Simulation summary

When InY₃S (space group Cmcm) is calculated with HSE06 hybrid DFT (remark: doubtful: it includes the strain energy of another functional's geometry), the enthalpy of formation is -1.2 eV per atom.
We ran DFT (PBEsol) on Al₂GaP₂Sb (space group I4̄m2) and found that its enthalpy of formation is -0.3 eV per atom.